DFT results

Heusler MnCo2Si, double counting: fixed, kelvin: 600 by PBEsol+DMFT at 600 K with a fixed double counting => magnetic ions' share of the states at the poorer edge of the gap by DMFT, taken as 0 if there is no gap or a wide band sets it 0.0 %
Y2Mn2GaSi (P4mm), double counting: fixed, kelvin: 600 by PBEsol+DMFT at 600 K with a fixed double counting => magnetic ions' share of the states at the poorer edge of the gap by DMFT, taken as 0 if there is no gap or a wide band sets it 0.0 %